DFT results

With rev-vdW-DF2//r2SCAN+rVV10, we obtain for the etch step HF(g) → F (on 1 Ti) + H (on 1 O), with the surface's Ti-F formed (HF splitting its H-F bond, starting over Ti and O) on fluorinated anatase TiO2(001) carrying 4.7 atop F per square nanometre (in-plane supercell area: 1.28 nm2) (remark: not checked against measurements; other bonds change too) an energy of the same dissociation (from the separated reactants to its lowest product found, which may be bonded otherwise than in the equation) of -0.82 eV.